Calculated properties

Q: What does GGA-PBEsol give for InAsOF5 in C2/m?
A: The average As-site bond length (6 nearest neighbors) is 1.802 Å.

Q: What does GGA-PBE give for Mn<sub>2</sub>Rh<sub>2</sub>SbAs<sub>3</sub> in No. 6?
A: The average As-site bond length (6 nearest neighbors) is 2.521 Å.

Q: What does GGA-PBEsol give for BaSrAs<sub>4</sub>O<sub>12</sub> in No. 10?
A: The average As-site bond length (6 nearest neighbors) is 1.859 Å.

Q: What does PBE+D3(BJ) give for As<sub>4</sub>S<sub>3</sub>Te<sub>3</sub> in No. 12?
A: The average As-site bond length (6 nearest neighbors) is 2.740 Å.

Task: estimate the GGA-PBE result for Pb<sub>2</sub>AsPS<sub>6</sub> in No. 12.
Answer: average As-site bond length (6 nearest neighbors) 2.574 Å